Within PET-OMat-S (machine-learned potential), LiAg (space group I4_1/amd, No. 141) (remark: doubtful: the cell and its end members may not have kept one structure) is found to have an energy of mixing from Li and Ag in the P63/mmc structure of -226.4 meV/atom.